{"compound": "ordered Zr₀.₂Ti₀.₈N", "space_group": "Immm, no. 71", "method": "MACE-MPA-0 (machine-learned potential)", "mean atomic volume [Å^3/atom]": 10.2}
{"compound": "S", "space_group": "Cmmm", "system": "(001) surface, 12.9 Å film", "method": "r2SCAN meta-GGA", "remark": "doubtful: it includes the strain energy of another functional's geometry", "surface energy γ [J/m²]": 0.14}
{"compound": "Co₂HfSi₂", "space_group": "I4/mmm, no. 139", "system": "substitutional In impurity at the Si site, x_In = 25%", "method": "GGA-PBEsol", "cell length a [Å]": 3.780, "lattice constant c [Å]": 9.841, "average nearest-neighbor distance at the 5-coordinate dopant site [Å]": 2.449, "ΔV_atom/V_atom [%]": 8.540}
{"compound": "(110) IrCo₂Ni surface", "space_group": "Pmmm, no. 47", "system": "6.3 Å thick layer", "method": "GGA-PBE", "remark": "not the ground state", "DOS within ~0.2 eV of EF [states/eV per atom]": 1.443, "spin polarization near the Fermi level [%]": -30.38, "maximum spin magnetic moment on a single atom [Bohr magnetons]": 1.817}
{"compound": "FeCo2Pd", "space_group": "P4mm", "system": "(110) surface, 7.5 Å film", "method": "GGA-PBE", "E_vac − EF [eV]": 4.61}
{"compound": "(110) BN surface", "space_group": "F4̄3m, no. 216", "system": "7.6 Å thick layer", "method": "HSE06 hybrid DFT", "E_vac − E_VBM [eV]": 7.50}
{"compound": "InGa₅Al₂P₆Sb₂", "space_group": "Fmm2, no. 42", "method": "SCAN", "remark": "doubtful: it includes the strain energy of another functional's geometry", "enthalpy of mixing ΔH_mix from the Pmm2 end members Ga₃AlP₃Sb and In₃AlP₃Sb [meV/atom]": 1.581}
{"compound": "(100) ordered GaAs₀.₂Sb₀.₈ surface", "space_group": "I4̄m2, no. 119", "system": "4.3 Å thick layer", "method": "revPBE", "CBM depth below vacuum [eV]": 3.77}
{"compound": "Ag", "system": "slab cut parallel to the (111) plane, thickness: approx. 7 Å", "method": "GGA-PBE", "cell length a [Å]": 2.930, "mean nearest-neighbour distance [Å]": 2.912, "z_max − z_min of the atomic positions [Å]": 4.739}
{"compound": "ordered W₀.₅Mo₀.₅N", "space_group": "P6₃/mmc, no. 194", "system": "neutral O at an interstitial site, 32-atom cell, chemical potentials of the pure elements", "method": "GGA-PBE", "formation energy [eV]": 2.71}
{"compound": "(100) D022-ordered CrNi₃ surface", "system": "3.5 Å thick layer", "method": "PET-OMat-S (machine-learned potential)", "remark": "not the ground state", "surface energy γ [J/m²]": 2.61}
{"compound": "Hf₂Ti₃CN₄", "space_group": "R3̄m, no. 166", "system": "substitutional W impurity at the Ti site (site 2 of 2), 1 in every 12 substituted", "method": "r2SCAN meta-GGA", "DOS within ~0.4 eV of EF [states/eV per atom]": 0.364}
{"compound": "LiBeAs", "space_group": "P4/nmm", "system": "neutral As vacancy, 48-atom cell, from the pure elements", "method": "AM05", "remark": "doubtful: it includes the strain energy of another functional's geometry", "formation energy [eV]": 3.69}
{"compound": "In₂Sc₃AlN₆", "space_group": "Cm, no. 8", "method": "GGA-PBEsol", "average distance between In and its 6 nearest neighbours [Å]": 2.288}
{"compound": "(111) CaF2-type PtAl₂ surface", "system": "13.6 Å thick layer", "method": "PET-OMAD-S (machine-learned potential)", "surface energy γ [J/m²]": 1.20}
{"compound": "Sc2Al", "space_group": "P63/mmc", "system": "(10-10) surface, 12.6 Å film", "method": "DFT-LDA", "remark": "doubtful: it includes the strain energy of another functional's geometry", "surface energy γ [J/m²]": 1.73}
{"compound": "ordered Mg₀.₅Zn₀.₅O", "space_group": "R3m, no. 160", "system": "neutral O self-interstitial, 28-atom cell, chemical potentials of the pure elements", "method": "GGA-PBE", "remark": "doubtful: it includes the strain energy of another functional's geometry", "formation energy [eV]": 1.78}
{"compound": "Cs₂SnBr₃Cl₃", "space_group": "Fmm2, no. 42", "method": "DFT-LDA", "ΔEf [eV atom⁻¹]": -1.68}
{"compound": "(110) α-WP₂ surface", "system": "11.6 Å thick layer", "method": "GGA-PBEsol", "surface energy γ [J/m²]": 1.60}
{"compound": "Zn3In2S6", "space_group": "P3m1", "system": "neutral Zn vacancy (site 3 of 3), 33-atom cell", "method": "DFT-LDA", "remark": "doubtful: the moment doesn't fit the electron count, so bands are partly filled on this k-mesh", "cell spin magnetic moment [Bohr magnetons]": 0.808, "maximum spin magnetic moment on a single atom [Bohr magnetons]": 0.082}
{"compound": "beta-MgCl2", "space_group": "P-3m1", "system": "Ag substituting for Mg, 1 in 9", "method": "DFT-LDA", "calculated maximum gap around the Fermi energy [eV]": 4.310, "calculated highest occupied to lowest unoccupied eigenvalue gap [eV]": 0.000, "lab value": "undoped MgCl2 (R-3m): band gap 9.2 eV"}
{"compound": "(112̄0) β-KBiS₂ surface", "system": "10.2 Å thick layer", "method": "r2SCAN meta-GGA", "surface energy γ [J/m²]": 0.49}
{"compound": "Sc₂PCl₃", "space_group": "P4/mmm, no. 123", "method": "PBE+rVV10L", "calculated energy gap [eV]": 0.00}
{"compound": "(101̄0) NiAs-type CrTe surface", "system": "10.5 Å thick layer", "method": "GGA-PBEsol", "DOS within ~0.2 eV of EF [states/eV per atom]": 0.598, "spin polarization near the Fermi level [%]": 36.67, "maximum spin magnetic moment on a single atom [Bohr magnetons]": 3.220}